Calculated properties

| compound | space group | theory | remark | result |
|---|---|---|---|---|
| SrCdCu2As2 | P-3m1, No. 164 | HSE | - | E_f -0.52 eV atom⁻¹ |
| TaAg | P4/mmm, No. 123 | rMS-RPBEl | - | atomic volume 17.1 Å^3/atom |
| NaClF | I4/mmm, No. 139 | DD-r²SCANH | - | theoretical energy band gap 5.85 eV |
| Ag2GeSiSe4 | Fmm2, No. 42 | GGA-PBEsol | - | directional harmonic mean hole mass ⟨1/mh*⟩⁻¹ 0.527 m_e; G_VRH 13.87 GPa; VRH-averaged elastic modulus E 37.88 GPa; Poisson's ratio νH in the Hill approximation 0.365; longitudinal wave velocity of the polycrystalline aggregate 3.461 km/s |
| Ti6FeRuRh4 | I4/mmm, No. 139 | HSE | - | E_f -0.76 eV atom⁻¹ |
| TiRuGe | P-6m2, No. 187 | GGA-PBEsol | - | c13 96.49 GPa; c33 268.8 GPa; c44 22.93 GPa; intraband plasma frequency ωp (isotropic average) 5.020 eV; ab-plane unscreened plasma frequency 4.989 eV; free-carrier plasma energy in the c direction 5.083 eV |
| Ti2Zn | P63/mmc | HISS | doubtful: a missing or small moment may come from starting with too little spin, or none; without LO-TO splitting | maximum zone-center phonon frequency (no LO-TO splitting) 281 cm⁻¹ |
| Cd6HfO8 | Fm-3m, No. 225 | r²SCAN+rVV10 | - | atomic volume 13.6 Å^3/atom |
| Cd3MgS2Se2 | P3m1, No. 156 | r²SCAN | - | theoretical direct band gap 1.590 eV |
| Ba2InAuAs2 | P-6m2, No. 187 | HSE | - | E_f -0.82 eV atom⁻¹ |
| LaNbO4 | P2/c, No. 13 | r²SCAN | - | average La-site bond length (8 nearest neighbors) 2.508 Å |
| ordered AlP0.2As0.8 | R3m, No. 160 | GGA-PBEsol | without LO-TO splitting | maximum zone-center phonon frequency (no LO-TO splitting) 434 cm⁻¹ |